First-principles data

antiferrodistortive strontium titanium oxide, Co$_\text{Ti}$, charge +1, spin 1, about C1 symmetry, nucleus: Sr with 12 O at 2.66 to 2.87 Å, 3.33 Å from the atom with the most spin, mean of 3 alike by r2SCAN on HSE06 geometries (remark: a lower, rearranged state exists; some of the distortion may be the host's own; the isotropic part lacks core polarization) -> isotropic ⁸⁷Sr hyperfine coupling a -1.27 MHz, axial ⁸⁷Sr hyperfine coupling b (A∥ = a + 2b) -0.29 MHz